First-principles data

[PET-MAD-S 1.6 (machine-learned potential)] Ge3Si3N8 in No. 146, +3% axial strain along [0001] at fixed cross-section: energy relative to the unstrained structure = 13.68 meV atom⁻¹, uniaxial stress (+ tensile, − compressive) = 13.96 GPa
[PET-OMat-S (machine-learned potential)] FeGa3 (iron trigallide) in No. 136, sheared by +6.75% between the [100] and [001] axes: energy relative to the unstrained structure = 18.42 meV atom⁻¹, shearing stress (τ) = 5.390 GPa
[PET-OMat-S (machine-learned potential)] rock-salt TlCl in Fm-3m, +2% biaxial strain in the (110) plane, other dimensions held: energy relative to the unstrained structure = 3.340 meV atom⁻¹, mean in-plane stress σ_∥ (positive = tensile) = 0.724 GPa
[PET-OMat-S (machine-learned potential)] Gd2S3-type yttrium oxide, under uniaxial strain of -3% in the [010] direction: energy relative to the unstrained structure = 10.94 meV atom⁻¹, uniaxial stress (+ tensile, − compressive) = -9.077 GPa
[GGA-PBEsol] ReAu3Cu in No. 15, (100) in-plane biaxial strain of -2% (remark: doubtful): energy relative to the unstrained structure = 13.50 meV atom⁻¹
[SevenNet-0 (machine-learned potential)] LiLa2FeO6 in No. 148, under uniaxial strain of +0.75% in the [0001] direction (remark: not the ground state): energy relative to the unstrained structure = 0.223 meV atom⁻¹, uniaxial stress (+ tensile, − compressive) = 0.796 GPa
[PBEsol+D3(BJ)] 3C-silver, (111) in-plane biaxial strain of +1.5% (remark: doubtful: the k-mesh, or the interpolation on it, may be too coarse): energy relative to the unstrained structure = 5.027 meV atom⁻¹, mean in-plane stress σ_∥ (positive = tensile) = 3.416 GPa
[GGA-PBEsol] In3GaPAs3 in P3m1, +1.5% biaxial strain in the (0001) plane: energy relative to the unstrained structure = 4.489 meV atom⁻¹, mean in-plane stress σ_∥ (positive = tensile) = 1.834 GPa
[GGA-PBEsol] Fe5RhPt2 in No. 139, (001) in-plane biaxial strain of -1% (remark: doubtful): energy relative to the unstrained structure = 2.059 meV atom⁻¹
[r²SCAN] Cu2GeSSe2 in Cmc21, +1.12% shear strain between [100] and [010]: energy relative to the unstrained structure = 0.251 meV atom⁻¹, shearing stress (τ) = 0.353 GPa
[PET-MAD-S 1.6 (machine-learned potential)] C14H18Br2At2N2 in No. 2, under uniaxial strain of -0.75% in the [100] direction: energy relative to the unstrained structure = -0.002 meV atom⁻¹, uniaxial stress (+ tensile, − compressive) = -0.028 GPa
[EAM (force field)] Ti4Al3 in No. 191, under uniaxial strain of +1% in the [11-20] direction (remark: doubtful: it relaxed to a cell whose proportions differ from the given one's by over 8%): energy relative to the unstrained structure = 0.725 meV atom⁻¹, uniaxial stress (+ tensile, − compressive) = 1.384 GPa